oxygen vacancy in amorphous gallium–zinc oxide (Ga:Zn atomic ratio 1:5), independent structural model 4 with 150 atoms
functional: r²SCAN + transition-state theory
remark: a learned potential made the glass; not checked against measurements
activation energy of diffusion for the defect in the +2 charge state, 100–400 °C: 1.24 eV
lg(D0 / cm² s⁻¹), charge state +2, Arrhenius fit over 100–400 °C: -1.1